First-principles data

Q: What does DFT-r2SCAN give for the recoil ejection of F from the surface of F-modified TiN(100) (N → 3 F, 2.8 per nm²), initially bare (kick along the outward normal to the F atom, which has 4 F-Ti bonds to the surface and lies 2.13 Å below the highest atom, 0.71 nm² cell at 0 K)?
A: The average F-Ti bond length to the surface before the kick is 2.24 Å, the Bader effective charge of the struck fluorine atom before momentum transfer is -0.82 e and the mean Bader charge ⟨q_Ti⟩ of its bonding partners before the recoil is 1.78 e.